Calculated properties

DFT (PBEsol) predicts that the MoNbW(010) surface (space group Fmm2, No. 42) (11.3 Å thick) has a mean distance to the nearest neighbour of 2.704 Å, a distance between the film's outermost nuclei of 9.070 Å and a shortest distance between two atoms of 2.669 Å.

r2SCAN meta-GGA gives Al substituting for Si in Ge2SiC (space group P-4m2) (1 in 8) a lattice constant a of 3.552 Å, a lattice constant c of 5.223 Å, a mean distance from the doped site to its 4 nearest neighbours of 2.372 Å and a change in volume per atom of 0.436 %.

r2SCAN meta-GGA gives the AlB2(11-20) surface (space group P6/mmm, No. 191) (10.5 Å thick) (remark: doubtful: it includes the strain energy of another functional's geometry) a surface energy of 2.12 J/m2.

Experiment gives bulk BiGeSbTe4 (trigonal, R-3m) a band gap of 0.2 eV. HSE06@PBE gives an isolated sheet of BiGeSbTe4 (space group P21/m, No. 11) (2-layer-thick film) a theoretical smallest direct gap of 0.794 eV.